Calculated properties

Compound & Symmetry & Case & Method & Result \\
\hline
monoclinic AlCl3 (aluminum chloride) & C2/m & - & HSE06, without spin-orbit coupling & calculated photodiode band gap 6.58 eV \\
Sc3Sb2S & P-3m1 & (10-13) surface & r2SCAN+rVV10 & electron work function 3.7 eV \\
AgCd$_{2}$AlTe$_{4}$ & I-4 & - & r2SCAN+rVV10 & incompressibility 46 GPa \\
Fe$_{5}$Sn & P-3m1 & - & r2SCAN+DMFT at 600 K with a fixed double counting, paramagnetic, with an assumed rate for phonons & dc resistivity ρ at T = 600 K (DMFT) 138 uOhm cm; paramagnetic-state thermoelectric power at 600 K from dynamical mean-field theory -1 uV/K \\
CaCu$_{2}$Au$_{4}$ & I4/mmm & - & DFT (r2SCAN) & incompressibility 114 GPa \\
AlBe$_2$AgTe$_4$ & I$\bar{4}$2m, No. 121 & temperature: 900, carriers: electrons, doping: 19 & r2SCAN's bands with HSE06+D3's correction to the gap (with spin-orbit coupling) & calculated fundamental gap including spin–orbit effects 2.10 eV \\
Rb$_{2}$SiS$_{3}$ & C2/m & - & Boltzmann equation in r2SCAN & relative coherence contribution to the lattice thermal conductivity at 300 K (BTE, r2SCAN) 22.41 %; anisotropy factor κ$_{lat}$(max)/κ$_{lat}$(min) at T = 300 K from the BTE with the r2SCAN meta-GGA 1.38; lattice thermal conductivity along the least conductive direction at 300 K (BTE, r2SCAN) 0.54 W/(m·K); ⟨Γ/ω⟩ (phonon BTE, r2SCAN, 300 K) 6.38 %; average lattice thermal conductivity at 300 K (r2SCAN) 0.643 W/(m·K) \\
Na2Pd3Sn5 & Cmc21 & - & DFT (r2SCAN) & ρ 7.33 g/cc; ΔE vs. competing phases 40 meV/atom; cohesive energy (E$_{coh}$) 3.47 eV atom⁻¹; DOS at E$_{F}$ 0.39 per eV per atom \\